## Al2In3N3P2 in Cm
PET-MAD-S 1.6 (machine-learned potential) results
B_0: 113 GPa

## InMg2N4P in Pmn2_1
r2SCAN results
B_0: 159 GPa

## Ta3MoW2Al2 in I4mm
PBEsol results
B_0: 212 GPa

## As2AuPdSr in P4/nmm
PBEsol results
B_0: 94 GPa

## FePt3V2 in Cmmm
PET-OMat-S (machine-learned potential) results
remark: not the ground state
B_0: 137 GPa

## Al2CSc4SiZr2 in I4/mmm
PBEsol results
B_0: 93 GPa

## InS2Te in R-3m
PBEsol results
B_0: 62 GPa

## MgPb3S5Sn in R3m
PET-MAD-S 1.6 (machine-learned potential) results
B_0: 59 GPa